Task: estimate the PBEsol result for Si: the Si(001) surface with 2 O and 4 H added, and 2 Si removed, structure f85f68.
Answer: energy referenced to the starting point -5.22 eV